When B diffusion along the Σ9 (221)[1-10] symmetric tilt grain boundary in fcc Ir is calculated with GGA-PBEsol (remark: the same calculation in r2SCAN missed its lab check), the diffusion barrier of interstitial B along [1-10] is 0.36 eV and the diffusion barrier of interstitial B along [11-4] is 3.57 eV.